DFT results

Calculations on a C atom (in C6H15O3Si; bonded to 2 H, O and C; one of 3 alike) of reacted Si(OEt)4 (split into C6H15FO3Si (with F from the slab, with no bond to the surface) and C2H5O (on Si)) on Si(100)-(2×1), with one F on each dimer atom (coverage 0.85 per nm²) with PBEsol ΔSCF on r2SCAN+rVV10 geometries (remark: its lab check passed, but had no case like this; other products may be lower) yield a C 1s binding energy (referenced to the vacuum level of the adsorbate-free surface, calibrated to one measured line) of 292.00 eV.
Calculations on a C atom (in C3H9OSi; bonded to 3 H and C) of the adsorbed product of the step O-H* + SiHMe(OEt)2 → O-SiHMe(OEt)* + EtOH on amorphous SiO2 with 4.1 OH groups/nm² (surface coverage 0.69 nm⁻²) with r2SCAN ΔSCF on r2SCAN+rVV10 geometries (remark: its lab check passed, but had no case like this; one small patch, and a learned potential made the glass; the surface is metastable, as it has a lower form; the product may have lower forms) yield a C 1s binding energy (referenced to the vacuum level of the adsorbate-free surface, calibrated to one measured line) of 290.47 eV.
Calculations on a C atom (bonded to 3 H and C) of intact adsorbed EtSH on surface-fluorinated monoclinic HfO2(001) bearing 7.6 bridging fluorine atoms per square nanometer (surface coverage 0.95 nm⁻²) with HSE06 ΔSCF on r2SCAN+rVV10 geometries (remark: its lab check passed, but had no case like this; one of several forms of this termination; the surface is metastable, as it has a lower form) yield a C 1s binding energy (referenced to the vacuum level of the adsorbate-free surface, calibrated to one measured line) of 290.75 eV.
Calculations on a C atom (bonded to H, N and C, and to Si of the surface) of intact adsorbed pyrrole on bare NiSi(010), in the setting Pnma, whose b is the shortest axis (coverage 0.89 per nm²) with RPBE ΔSCF on r2SCAN+rVV10 geometries (remark: its lab check passed, but had no case like this; the thin slab distorts; the surface is metastable, as it has a lower form) yield a C 1s core-level binding energy relative to E_F (calibrated against one experimental peak) of 285.41 eV.
Calculations on a C atom (bonded to 3 C and Pt) of intact adsorbed Pt(MeCp)Me3 on hydroxylated monoclinic ZrO2(-111), with 4.5 bridging OH per nm² (coverage 0.75 per nm²) with r2SCAN ΔSCF on r2SCAN+rVV10 geometries (remark: its lab check passed, but had no case like this) yield a C 1s binding energy (referenced to the vacuum level of the adsorbate-free surface, calibrated to one measured line) of 289.76 eV.
With PBEsol ΔSCF on r2SCAN+rVV10 geometries, we obtain for a C atom (in C3H9Si; bonded to 3 H and Si; one of 3 alike) of reacted SiMe3Cl (split into C3H10OSi (with OH from the slab, with no bond to the surface) and Cl (on Ga)) on GaN (10-10) face with all top gallium sites singly occupied by OH and all top nitrogen sites singly occupied by hydrogen (surface coverage 1.01 nm⁻²) (remark: its lab check passed, but had no case like this; other products may be lower) a C 1s binding energy (referenced to the vacuum level of the adsorbate-free surface, calibrated to one measured line) of 288.79 eV.
Calculations on a C atom (bonded to 3 H and C; one of 3 alike) of intact adsorbed dicobalt hexacarbonyl tert-butylacetylene on clean Ir(111) (surface coverage 0.63 nm⁻²) with PBEsol ΔSCF on r2SCAN+rVV10 geometries (remark: its lab check passed, but had no case like this; partly dissociated, with a bond stretched by over 18%; at best metastable, as a reacted form is lower) yield a C 1s core-level binding energy relative to E_F (calibrated against one experimental peak) of 283.41 eV.
With PBEsol ΔSCF on r2SCAN+rVV10 geometries, we obtain for a C atom (in C9H17N2Zr; bonded to 3 H and N; one of 4 alike) of the adsorbed product of the step ZrCp(NMe2)3 → Zr(C5H5)(NMe2)2* + NMe2* on TiN(100) (clean surface) (surface coverage 0.86 nm⁻²) (remark: its lab check passed, but had no case like this; the program warned about the relaxation's electronic state; the product may have lower forms; the hole is probably overscreened in this small cell) a C 1s core-level binding energy relative to E_F (calibrated against one experimental peak) of 286.27 eV.